Simulation summary

BaCo2GeO6 (P63/m), no spin; r²SCAN+U; computed band gap 3.3 eV
Ca3LaMn2Ge2O12 (P-1); HSE06; computed band gap 0.0 eV
Mg1 Se6 Ti3 (C2/m, #12); r²SCAN+rVV10; computed band gap 0.0 eV
O2 Sr3 (P$\bar{3}$m1, #164); r²SCAN; computed band gap 0.0 eV